Simulation summary

BaOs₄Sb₁₂ skutterudite, r2SCAN structure; LAK; resistivity–mean free path product, constant-λ approximation 33.1 ×10⁻¹⁶ Ω m²
V_O in a-In-Ga-Zn-O (In:Ga:Zn = 1:2:1), mean over sites; HISS (remark: a learned potential made the glass; leaves out levels buried in the valence band, so may be too shallow); position of the filled Kohn-Sham defect state relative to the CBM, q = 0 -2.35 eV
dissociative electron attachment to gas-phase TaH₃ yielding TaH₂⁻ + H; PBE0-D3(BJ)//ωB97X-D3(BJ) (remark: not checked against measurements; a ground state's spin is unsure); Eth (thermochemical, 0 K) 2.26 eV
the aqueous cleavage of the Si-F bond of Si(OSiH3)2(OH)-F (a cluster model of fluorinated SiO2) by water, 3 further explicit waters, in pure water, associative path; ωB97M-V/SMD//B3LYP-D4 (remark: this method missed its lab check; the change with temperature is unreliable); largest free energy barrier at 80 °C measured from the reactants or any preceding minimum 75.2 kJ/mol; log10 k (Eyring, per bond, k in s⁻¹, 80 °C, pure water) 1.7; largest free energy barrier at 160 °C measured from the reactants or any preceding minimum 90.7 kJ/mol; log10 k (Eyring, per bond, k in s⁻¹, 160 °C, pure water) 2.0
fluorine-passivated α-Al₂O₃(0001) with 15.3 fluorine atoms per nm², reaction Al* + 3 F* + 3 SiH4(g) → Al vacancy + AlH3(g) + 3 SiH3F(g) at a top Al atom (originally bonded to 3 O and 3 F), 1.37 nm² cell; RPBE//r2SCAN+rVV10 (remark: r2SCAN+rVV10 missed its lab check on which materials etch); overall ΔE per removed atom 4.33 eV
sinoite (disilicon dinitride oxide), Cu substituting for Si, in its lowest form at each charge; hybrid DFT (HSE06) (remark: the supercell may bias an open shell's anisotropy; not checked against measurements); ΔE_form at ε_vol = -1.5% (hydrostatic), q = -1, EF at VBM 105 meV; ΔE_form at ε_vol = +1.5% (hydrostatic), q = -1, EF at VBM -109 meV; formation energy at -2% (001) biaxial strain relative to the unstrained crystal, charge state -1, Fermi level at the valence band maximum 237 meV; formation energy at +2% (001) biaxial strain relative to the unstrained crystal, charge state -1, Fermi level at the valence band maximum -347 meV; change in defect formation energy at -1% strain under uniaxial stress along [100], charge state -1, Fermi level at the VBM 82 meV; change in defect formation energy at +1% strain under uniaxial stress along [100], charge state -1, Fermi level at the VBM -99 meV
amorphous In-Ga-Zn oxide (In:Ga:Zn = 3:1:1), O atom (bonded to 2 In and 1 Ga; 3.23 Å from the defect) at interstitial H (charge +1; as a hydroxyl; nearest metals In at 2.4 Å, In at 2.8 Å, Zn at 2.8 Å, In at 2.8 Å and In at 2.9 Å); LAK on r2SCAN geometries (remark: such values missed their lab check; a learned potential made the glass); NQCC C_Q for ¹⁷O 4.83 MHz
the product complex of the gas-phase reaction Si(CH3)3(NHSi(CH3)3) + Si(OH)3(Si(OH)3) → Si(CH3)3(Si(OH)3) + Si(CH3)3(NHSi(OH)3), singlet; second reactant: a molecular model of an oxygen vacancy, which is an Si-Si bond; surface modeled: silica; r2SCAN-D4//ωB97X-D3(BJ) (remark: not checked against measurements); 298 K enthalpy referenced to the isolated reactants -75.3 kJ/mol
polar orthorhombic Hf₀.₅Zr₀.₅O₂ (space group 29) with cation-site Sc at 6.25% and compensating O vacancies on 1.56% of the O sublattice, clamped to the polar phase's (001) plane at -3% biaxial strain, in its own lowest orientation, one quasi-random Hf15Zr15Sc2O63 cell; HSE06 on r2SCAN+rVV10 geometries (remark: not checked against measurements); relative energy with respect to the ferroelectric Pca2_1 film -64.7 meV per formula unit
gaseous Ga(NEtMe)2, name: bis(ethylmethylamido)gallium; ωB97X-D3(BJ); shortest Ga–N bond length (central atom to ligand) 1.851 Å; maximum Ga–N distance (central atom to ligand) 1.862 Å; N-Ga-N bond angle 115 degrees
dissociative electron attachment to gas-phase Al(CF₃)Cl₂ yielding Al(CF₃)Cl⁻ + Cl; r2SCAN-D4//ωB97X-D3(BJ) (remark: not checked against measurements); Eth (thermochemical, 0 K) 2.73 eV
clean W(110), reaction [C2H5S]* + Hf(NMe2)4 → NMe2* + [C2H5S]Hf(NMe2)3 (Hf(NMe2)4 = tetrakis(dimethylamido)hafnium) at a full inhibitor layer of ethanethiol (bound by EtSH → C2H5S* + ½ H2; 6.1 per nm²), 1.48 nm² cell, gas at 10 Pa; transition-state theory on optB88-vdW//r2SCAN+rVV10 (remark: not checked against measurements; from a constrained structure, not a true saddle; the final products' energy is unknown; with estimated vibrations); log10(r_net / s⁻¹) per site at 150 °C, competing reactions neglected -61.7; log10(r_net / s⁻¹) per site at 250 °C, competing reactions neglected -51.2; log10(r_net / s⁻¹) per site at 350 °C, competing reactions neglected -44.1